| compound | method | ⁴T2 absorption [eV] | Stokes shift of ⁴T2 [eV] | emission energy [eV] |
|---|---|---|---|---|
| Mn⁴⁺-doped Rb₂SiF₆ at 6 GPa | embedded-cluster CASCI(3,5) on r²SCAN orbitals | 2.486 | 0.385 | 1.820 |